Computed values

formula, symmetry, functional, result
KScSnF6, P3, r2SCAN, electron DOS effective mass 2.7 m0; conduction-band effective DOS at 300 K 1.1e+20 cm⁻³; E_CB2 − E_CB1 0.31 eV; hole mass 4.6 m0; valence band DOS mass 7.1 m0; 300 K effective density of valence-band states N_V 4.8e+20 cm⁻³
Ba3CuPu2O9, C2/m, r2SCAN, electron DOS effective mass 14 m0; conduction-band effective DOS at 300 K 1.3e+21 cm⁻³; E(next same-spin CB) − E(lowest CB) 0.04 eV; hole mass 6.3 m0; valence band DOS mass 5.5 m0; 300 K effective density of valence-band states N_V 3.3e+20 cm⁻³
orthorhombic RbBe2B2O4(BO3), #31, r2SCAN, electron DOS effective mass 0.65 m0; conduction-band effective DOS at 300 K 1.3e+19 cm⁻³; E_CB2 − E_CB1 0.08 eV; hole mass 18 m0; valence band DOS mass 19 m0; 300 K effective density of valence-band states N_V 2.1e+21 cm⁻³
orthorhombic NpNF, #59, r2SCAN, electron DOS effective mass 14 m0; conduction-band effective DOS at 300 K 1.3e+21 cm⁻³; E(next same-spin CB) − E(lowest CB) 0.00 eV; separation between the spin-up and spin-down conduction band minima 0.86 eV; hole mass 1.3 m0; valence band DOS mass 1.5 m0